Task: estimate the r²SCAN result for hexagonal Mg2Ga (#190).
Answer: density 3.33 g/cm³, energy above competing phases -3 meV/atom, cohesive energy 2.24 eV/atom and states at Fermi level 0.29 per eV per atom
Experiment gives Mg2Ga (P-62c) a density of 3.25 g/cm³ (single crystal, X-ray density).